* CaFeSn2 (No. 63): PBEsol+DMFT highest long-lived on-site d-electron moment in the paramagnetic (PM) phase 1.539 Bohr magnetons, instantaneous d-shell moment (maximum over sites) 2.105 Bohr magnetons, quasi-particle mass in units of the bare band mass 3.133
* VOCl2 (C2/m): PBEsol+DMFT highest long-lived on-site d-electron moment in the paramagnetic (PM) phase 1.050 Bohr magnetons, instantaneous d-shell moment (maximum over sites) 1.648 Bohr magnetons